Within r2SCAN meta-GGA, SnGe3 [P63mc] (-1.5% uniaxial strain along [0001]) is found to have an average transverse strain of 0.259 %.
GeSnBr₂I₂ [R3m, #160] ([11̄00] axis strained uniaxially by +1.2%) was studied in rev-vdW-DF2, where its average transverse strain equals -0.349 %.
Within rVV10, Mo₂SeTe₃ [P3m1, #156] ([0001] axis strained uniaxially by -1%) is found to have an average transverse strain of 0.098 %.
Within DFT (PBEsol), YGdO₃ [P3m1, #156] ([11̄00] axis strained uniaxially by +1%) is found to have an average transverse strain of -0.421 %.
Within DFT (PBE), Al₂AsSb [P3m1, #156] ([11̄00] axis strained uniaxially by +1.5%) is found to have an average transverse strain of -0.346 %.
Within DFT (PBE), Ta₅N₆ [P6₃/mcm, #193] ([112̄0] axis strained uniaxially by +0.5%) is found to have an average transverse strain of -0.125 %.
Within DFT (PBEsol), Hf₂ZrTiO₈ [P4̄2m, #111] ([110] axis strained uniaxially by -2%) is found to have an average transverse strain of 0.900 %.
Within r2SCAN meta-GGA, iridium oxide [P4₂/mnm, #136] ([110] axis strained uniaxially by -1%) is found to have an average transverse strain of 0.170 %.
Within DFT (PBE), Hf₂Ni₂Sn [P4/mbm, #127] ([001] axis strained uniaxially by -1%) is found to have an average transverse strain of 0.355 %.
Within r2SCAN meta-GGA, cesium hexafluorotitanate [P3̄m1, #164] ([11̄00] axis strained uniaxially by -1.2%) is found to have an average transverse strain of 0.435 %.
Within DFT (PBE), zircon lutetium orthovanadate ([001] axis strained uniaxially by +4.5%) is found to have an average transverse strain of -1.304 %.
Within DFT (PBEsol), trirutile magnesium tantalate ([001] axis strained uniaxially by +3.6%) is found to have an average transverse strain of -1.044 %.
Within DFT (PBEsol), CdHgTe₂ [R3m, #160] ([11̄00] axis strained uniaxially by -1%) is found to have an average transverse strain of 0.349 %.
Ga4Se3S [P3m1] (+1% uniaxial strain along [1-100]) was studied in PBE+D3(BJ), where its average transverse strain equals -0.242 %.
Within DFT (PBEsol), Cd2STe [P3m1] (+1% uniaxial strain along [11-20]) is found to have an average transverse strain of -0.383 %.
LaCu₂Si₂ [I4/mmm, #139] ([110] axis strained uniaxially by +3%) was studied in r2SCAN meta-GGA, where its average transverse strain equals -0.829 %.
Within DFT (PBEsol), VFeC [P3m1, #156] ([0001] axis strained uniaxially by -0.8%) is found to have an average transverse strain of 0.210 %.
alpha-Ga2O3 [R-3c] (-2.4% uniaxial strain along [11-20]) was studied in DFT (PBEsol), where its average transverse strain equals 0.817 %.
palladium thiophosphate [P3̄m1, #164] ([11̄00] axis strained uniaxially by -3%) was studied in PBE+D3(BJ), where its average transverse strain equals 0.962 %.
w-boron nitride ([0001] axis strained uniaxially by +1%) was studied in DFT (PBEsol), where its average transverse strain equals -0.055 %.
tungsten dinitride [P6₃/mmc, #194] ([0001] axis strained uniaxially by +2.4%) was studied in DFT (PBE), where its average transverse strain equals -0.586 %.
Within DFT (PBE), Zr₃Co₈Al [R3m, #160] ([0001] axis strained uniaxially by -3.6%) is found to have an average transverse strain of 1.201 %.
Within PBE+D3(BJ), VHfSSe3 [P3m1] (-2% uniaxial strain along [11-20]) is found to have an average transverse strain of 0.436 %.
Within DFT (PBEsol), Co₂NiAg [P3m1, #156] ([0001] axis strained uniaxially by +1%) is found to have an average transverse strain of -0.210 %.
Hf₂Zr₃CN₄ [I4mm, #107] ([110] axis strained uniaxially by +2%) was studied in DFT (PBE), where its average transverse strain equals -0.344 %.
W₅Mo₂N₇ [P6̄m2, #187] ([0001] axis strained uniaxially by +2%) was studied in r2SCAN meta-GGA, where its average transverse strain equals -0.564 %.
Within DFT (PBEsol), Ga₃AlP₄ [P3m1, #156] ([0001] axis strained uniaxially by +1%) is found to have an average transverse strain of -0.174 %.
Within DFT (PBE), Ru4Ir [P-3m1] (-1.5% uniaxial strain along [0001]) is found to have an average transverse strain of 0.355 %.
Within PBE+D3(BJ), WMoS2Te2 [P-6m2] (+0.5% uniaxial strain along [0001]) is found to have an average transverse strain of -0.028 %.
Sn₃Si [P4̄m2, #115] ([110] axis strained uniaxially by +0.8%) was studied in r2SCAN meta-GGA, where its average transverse strain equals -0.258 %.
hexagonal tungsten trioxide [P6/mmm, #191] ([0001] axis strained uniaxially by +0.8%) was studied in DFT (PBEsol), where its average transverse strain equals -0.052 %.
Within DFT (PBEsol), GaAlAsSb [R3m, #160] ([0001] axis strained uniaxially by -2%) is found to have an average transverse strain of 0.426 %.